Simulation summary

Compound	Space group	Case	Method	Remark	Result
Ca2ScTaO6	I4/m	-	PBEsol	doubtful	m_h* (harmonic average over directions) 0.784 m_e
ZnIn3BiTe4	P1	-	PBEsol	-	m_h* (harmonic average over directions) 0.253 m_e
ordered Ge0.5Sn0.5S	Amm2	-	r2SCAN	-	m_h* (harmonic average over directions) 0.167 m_e
CsBeSb	P-6m2	-	r2SCAN	-	m_h* (harmonic average over directions) 0.298 m_e
stannite Cu2ZnSiS4	I-42m	-	r²SCAN+SOC	-	m_h* (harmonic average over directions) 0.642 m_e
Na2HfBr2I4	C2/m	-	PBEsol	-	m_h* (harmonic average over directions) 1.784 m_e
K2NaRhI4Br2	C2/m	-	MGGAC	doubtful	m_h* (harmonic average over directions) 1.326 m_e
La4Ga4O4Se3S5	Pm	-	HSE12s+SOC	doubtful	m_h* (harmonic average over directions) 0.555 m_e
CdAlAsS	R3m	-	LDA	-	m_h* (harmonic average over directions) 0.242 m_e; G_H 29.78 GPa; aggregate Young's modulus Y (VRH) 78.55 GPa; elastic stiffness constant C11 117.3 GPa; elastic stiffness constant C12 50.51 GPa
MgAl2GeO6	R3	-	TASK	-	m_h* (harmonic average over directions) 2.359 m_e
LaGe2NbO8	I-4	-	r2SCAN	-	m_h* (harmonic average over directions) 1.425 m_e
ordered Na0.2K0.4Rb0.4F	C2/m	-	PBEsol	doubtful	m_h* (harmonic average over directions) 2.779 m_e
SrYAgS2Se	Cmcm	-	r²SCAN+rVV10+SOC	-	m_h* (harmonic average over directions) 0.570 m_e
Ca2SnTe3	P-3m1	-	WC	-	m_h* (harmonic average over directions) 0.339 m_e
TiSiC2	P3m1	-	GLLB-SC	-	m_h* (harmonic average over directions) 0.572 m_e
IrTeI	P3m1	-	rev-vdW-DF2	doubtful: two programs disagree under rev-vdW-DF2	m_h* (harmonic average over directions) 0.687 m_e
Na2CdSTe	P3m1	-	mBJ	-	m_h* (harmonic average over directions) 0.508 m_e
ordered Cs0.5Rb1.5TlInTe2	Pm	-	r2SCAN	-	m_h* (harmonic average over directions) 0.886 m_e; highest zone-center phonon frequency of the computed cell 126.3 cm-1; energy relative to the composition-weighted average of Cs2TlInTe2 and Rb2TlInTe2 in their Pm forms 1.142 meV/atom
ordered Mg0.5Cd0.5Al2O4	F-43m	-	r2SCAN	doubtful	m_h* (harmonic average over directions) 1.125 m_e
BaMg5P4	P-3m1	-	LDA	-	m_h* (harmonic average over directions) 0.279 m_e
NaNCO	R3m	P = 2.5 GPa	r²SCAN+rVV10	-	m_h* (harmonic average over directions) 2.033 m_e
RbK2Cu3P2	R-3m	-	r²SCAN+D4	-	m_h* (harmonic average over directions) 0.783 m_e; highest zone-center phonon frequency of the computed cell 372.4 cm-1
ZnCd5S4Te2	P1	-	PBEsol	doubtful	m_h* (harmonic average over directions) 0.197 m_e
Mg4ZnCdO6	C2/m	-	r²SCAN+D3(BJ)	-	m_h* (harmonic average over directions) 1.438 m_e; highest zone-center phonon frequency of the computed cell 587.2 cm-1; energy relative to the composition-weighted average of Mg2CdO3 and Mg2ZnO3 in their Immm forms 8.430 meV/atom